Q: What does ωB97M-V//ωB97X-D3(BJ) give for gaseous RuF3(OH) (name: trifluoro(hydroxo)ruthenium) (remark: a ground state's spin is unsure; spin-contaminated)?
A: The O 2p contribution to the hole orbital after ionisation without geometry relaxation is 73 %, the Ru 4d contribution to the hole orbital after ionisation without geometry relaxation is 21 %, the F 2p contribution to the hole orbital after ionisation without geometry relaxation is 5 % and the r_rms (ionized orbital, vertical ionization) is 1.3 angstrom.

Q: What does r²SCAN+rVV10//rev-vdW-DF2 give for the reaction Me-amd* → CH3CNCH3* + CH3N* on Al-terminated θ-CuAl2(001) (Me-amd: N,N'-dimethylacetamidinate) (remark: not checked against measurements)?
A: The ΔrE for separately adsorbed species is -0.67 eV.

Q: What does DD-PBE0 give for low-density amorphous InGaZnO4 (mass density 5.24 g/cm³) containing an O_i defect (at a site where it rests at charge 0 as a peroxide ion, with O bonded to Zn at 2.11 Å, In at 2.21 Å, and O bonded to Ga at 1.90 Å, In at 2.25 Å, Fermi level at the conduction band minimum, against ½O2) (remark: a learned potential made the glass; not checked against measurements, and a related check on crystals missed; one site in one model)?
A: The formation energy of the defect in the 0 charge state is 0.88 eV and the formation energy of the defect in the -2 charge state is -2.06 eV.

Q: What does ωB97M-V//PBE0-D3(BJ) give for the gas-phase reaction GeH3(iBu) → GeH4 + Me2C=CH2 (remark: not checked against measurements)?
A: The ΔH‡_298K for a single step is 367.5 kJ mol⁻¹, the Gibbs free energy of activation at 298 K and 1 bar (one step) is 370 kJ mol⁻¹, the Gibbs free energy of activation at 500 K and 1 bar (one step) is 371 kJ mol⁻¹ and the Gibbs free energy of activation at 700 K and 1 bar (one step) is 371 kJ mol⁻¹.

Q: What does DFT (r2SCAN) give for interstitial C next to interstitial H in C [Fd-3m] (charge +1, Cs symmetry, further mode above the host's phonon bands: the only one, largest on a C with 4 C as neighbours)?
A: The harmonic frequency is 1385 cm⁻¹.

Task: estimate the r²SCAN+rVV10 result for tricarbonyl(trimethylenemethane)ruthenium adsorbed on clean (110) surface of molybdenum (1.12 nm² cell) (remark: the adsorbed molecule has a nearly broken bond).
Answer: Δμz of the cell on adsorption, with z along the outward normal and positive meaning positive end outward -0.05 e Å, adsorption-induced work function change 0.03 eV, vibrational zero-point term in the adsorption energy -0.20 eV and harmonic ΔS of adsorption at 250 °C and 1 bar -236 J/(mol K)

Task: estimate the DD-PBE0 result for amorphous indium gallium zinc oxide (In:Ga:Zn = 1:3:2 in atomic ratio) with interstitial fluorine (at a site where it rests at charge -1 as a fluoride ion, with F bonded to In at 2.24 Å, Ga at 2.26 Å, Fermi level at the conduction band minimum, against ½F2) (remark: a learned potential made the glass; not checked against measurements; one site in one model).
Answer: formation energy of the defect in the -1 charge state -3.98 eV

Q: What does rev-vdW-DF2 give for the reaction Mo(N(CH3)2)3(NH)* → Mo(N(CH3)2)3* + NH* on Mo/N-terminated β-Mo2N(001) (remark: this method missed its lab check)?
A: The transition-state energy relative to the adsorbed reactant is 1.15 eV.

Q: What does r²SCAN ΔSCF on r²SCAN+rVV10 geometries give for a surface Ni atom (bonded to 4 Si, and to C of the adsorbate; 0.3 Å above the adsorbate-free surface's top heavy atom) beside reacted Ni(CO)4 (split into C3NiO3 (on Ni and Si) and CO (on Ni)) on bare (010) surface of NiSi (space group Pnma, b < a and b < c) (coverage 0.89 per nm²) (remark: its lab check passed, but had no case like this; the thin slab distorts; the surface is metastable, as it has a lower form; other products may be lower)?
A: The nickel 2p3/2 core-electron binding energy shift (ΔCEBE) from the same level in the substrate is -0.08 eV, the Ni 2p3/2 initial-state shift vs. the substrate line is -0.07 eV and the final-state component of the Ni 2p3/2 CLS (referenced to the substrate line) is -0.01 eV.

Task: estimate the DFT (r2SCAN) result for the O atom (of those within 4 Å) whose 1s level changes most at an O vacancy (charge 0) in amorphous In-Ga-Zn oxide (In:Ga:Zn = 10:1:1) (remark: such values missed their lab check; a learned potential made the glass; most sites may ionize in a larger cell; some sites include a lasting rearrangement of the glass).
Answer: mean absolute ¹⁷O NQCC (C_Q) of 14 oxygen sites 3.14 MHz, 14-site minimum of the magnitude of C_Q = eQV_zz/h for O-17 1.10 MHz, max abs(C_Q) of ¹⁷O over 14 sites 6.02 MHz, 1σ scatter of absolute ¹⁷O C_Q values over 14 sites 1.61 MHz, mean absolute ¹⁷O NQCC (C_Q) for the 3 sites with a first coordination shell of 2 In and 1 Ga 4.64 MHz and size of the quadrupole coupling C_Q of ¹⁷O (mean over the 5 sites where it's bonded to 4 In) 2.21 MHz

Task: estimate the RPBE on rescaled r²SCAN geometries result for a free-standing 3.07 nm thick (111) film of CoSi2 [Fm-3m] (30 atomic layers, both faces Si-terminated and cut 0.77 Å above the next Co layer, with 8.2 F atoms/nm² adsorbed in an ordered layer on the top face) (remark: not checked against measurements).
Answer: E_ads per F atom (vs. ½ F2, negative = exothermic, ZPE excluded) -3.71 eV

Task: estimate the r²SCAN+rVV10//rev-vdW-DF2 result for the surface reaction Me-amd(ads) + H2O(ads) → HMe-amd(ads) + OH(ads) on Ni(111) (HMe-amd: N,N'-dimethylacetamidine, Me-amd: N,N'-dimethylacetamidinate) (remark: not checked against measurements).
Answer: ΔrE for separately adsorbed species -0.28 eV